Computed values

tetragonal Pb2CdSnTe4 (P4mm) (biaxially strained by -1.6% in the (110) plane) was studied in optB88-vdW, where its N(E) within ~0.2 eV of E_F equals 0.122 states/eV per atom, its elastic strain energy equals 5.991 meV/atom and its half-trace of the in-plane stress tensor (compression negative) equals -1.834 GPa.
Within HISS, hexagonal CoCu2 (P-62m) is found to have a N(E) within ~0.2 eV of E_F of 0.242 states/eV per atom, a spin polarization near the Fermi level of -13.56 % and a highest spin moment of any atom of 1.981 μB.
Pt4GaAl3 (P4/mmm) was studied in MS1, where its N(E) within ~0.2 eV of E_F equals 0.327 states/eV per atom.
Ga2Al2AsSb3 (P3m1) was studied in rev-vdW-DF2, where its N(E) within ~0.2 eV of E_F equals 0.036 states/eV per atom.
Within HISS, tetragonal HfNiSi (P4/nmm) is found to have a N(E) within ~0.2 eV of E_F of 0.304 states/eV per atom, a Hill-averaged shear modulus G_H of 100.9 GPa, an aggregate Young's modulus Y (VRH) of 254.6 GPa, a stiffness matrix element C11 of 280.2 GPa, a stiffness matrix element C12 of 95.55 GPa and a stiffness matrix element C13 of 130.8 GPa.
rhombohedral Ga2AsBi (R3m) was studied in OFR2, where its N(E) within ~0.2 eV of E_F equals 0.084 states/eV per atom.
Within DFT-r2SCAN, MoRu2 (Cmcm) is found to have a N(E) within ~0.2 eV of E_F of 0.951 states/eV per atom.
monoclinic TaP4 (C2/c) was studied in DFT-PBEsol, where its N(E) within ~0.2 eV of E_F equals 0.368 states/eV per atom, its Hill-averaged shear modulus G_H equals 61.63 GPa, its aggregate Young's modulus Y (VRH) equals 160.4 GPa, its Poisson's ratio (Hill) equals 0.301, its aggregate compressional wave velocity V_P equals 6.017 km/s and its S-wave velocity of the polycrystalline material equals 3.210 km/s.
Within DFT-HSE06, orthorhombic Sr2Mg2PdPtSi4 (C222) is found to have a N(E) within ~0.2 eV of E_F of 0.256 states/eV per atom.
tetragonal Ba2SrInN (P4/mmm) was studied in MS2, where its N(E) within ~0.2 eV of E_F equals 1.289 states/eV per atom.
hexagonal Hf2InN (P63/mmc) (under biaxial strain of +3% in the (11-20) plane, other dimensions fixed) was studied in optB88-vdW, where its N(E) within ~0.2 eV of E_F equals 0.385 states/eV per atom.
Within DFT-r2SCAN, orthorhombic Pt2CuIn (Pmmm) is found to have a N(E) within ~0.2 eV of E_F of 0.244 states/eV per atom, an average Fermi velocity of 9.466 10⁵ m/s, a Drude ħω_p (rms average over x, y and z) of 6.415 eV, a ρ_0λ averaged over transport directions of 12.43 10⁻¹⁶ Ω m² and an E − E(I4/mmm) of 46.03 meV/atom.
Within DFT-r2SCAN, PtAlF6 (C2/m) (on the lattice of PtInF6) (remark: doubtful: the average over energy may be far from the value at the Fermi level itself, and can even change the other way) is found to have a N(E) within ~0.2 eV of E_F of 0.690 states/eV per atom.
Within OFR2, orthorhombic ordered W0.5Mo0.5Ru (Cmmm) is found to have a N(E) within ~0.2 eV of E_F of 1.002 states/eV per atom and an average Fermi velocity of 5.075 10⁵ m/s.
Within DFT-PBEsol, tetragonal Ti2Ir (I4/mmm) is found to have a N(E) within ~0.2 eV of E_F of 0.413 states/eV per atom, an average Fermi velocity of 4.649 10⁵ m/s, a Hill-averaged shear modulus G_H of 104.1 GPa, an aggregate Young's modulus Y (VRH) of 265.5 GPa, a stiffness matrix element C11 of 323.6 GPa and a stiffness matrix element C12 of 134.8 GPa.
tetragonal Ti4Al (I4/m) was studied in PBEsol+SOC, where its N(E) within ~0.2 eV of E_F equals 1.358 states/eV per atom.
tetragonal ZnLi3 (I4/mmm) was studied in HSE12, where its N(E) within ~0.2 eV of E_F equals 0.313 states/eV per atom and its average Fermi velocity equals 10.40 10⁵ m/s.
Within DFT-PBEsol, tetragonal La4Ag3Zn (P4/mmm) (under 2 GPa) is found to have a N(E) within ~0.2 eV of E_F of 1.002 states/eV per atom.
Within DFT-r2SCAN, rhombohedral BaAgF6 (R-3m) is found to have a N(E) within ~0.2 eV of E_F of 0.696 states/eV per atom.
tetragonal CaIrRuGe2 (I-4m2) was studied in DFT (LDA), where its N(E) within ~0.2 eV of E_F equals 0.486 states/eV per atom.
Within revTPSS, hcp Fe is found to have a N(E) within ~0.2 eV of E_F of 1.190 states/eV per atom and an average Fermi velocity of 3.761 10⁵ m/s.
orthorhombic BaNi3O4 (Cmmm) (fixed BaCu3O4 cell) was studied in DFT-PBEsol, where its N(E) within ~0.2 eV of E_F equals 0.565 states/eV per atom, its spin polarization near the Fermi level equals -72.20 % and its highest spin moment of any atom equals 0.991 μB.
tetragonal Ir5Pt3 (P4/mmm) (under 5 GPa) was studied in DFT-HSE06, where its N(E) within ~0.2 eV of E_F equals 0.948 states/eV per atom.
orthorhombic Nb2BC (Amm2) (fixed V2BC cell) was studied in WC, where its N(E) within ~0.2 eV of E_F equals 0.302 states/eV per atom and its average Fermi velocity equals 7.458 10⁵ m/s.